At the HSE06 level, a F–Zn defect pair (F(O)–Zn(Al)) in sapphire (alumina) (charge -1, spin 1/2, about C1 symmetry, nucleus: Al with 5 O at 1.81 to 2.02 Å and 1 F at 2.10 Å, 2.84 Å from the atom with the most spin) (remark: this charge is never the stable one; the isotropic part lacks core polarization) shows a ²⁷Al isotropic hyperfine coupling constant of 56.0 MHz and a ²⁷Al dipolar hyperfine coupling b (A_∥ = a_iso + 2b) of 3.95 MHz.
At the HSE06 level, a Ca–Mg defect pair (Ca(Al)–Mg(Al)) in w-aluminum nitride (charge +1, spin 3/2, about Cs symmetry, nucleus: Al with 4 N at 1.86 to 1.91 Å, 3.91 Å from the atom with the most spin, mean of 2 alike) (remark: a state with opposed spins is lower; the ground state is unsure; the isotropic part lacks core polarization) shows a ²⁷Al isotropic hyperfine coupling constant of -9.31 MHz and a ²⁷Al dipolar hyperfine coupling b (A_∥ = a_iso + 2b) of 0.32 MHz.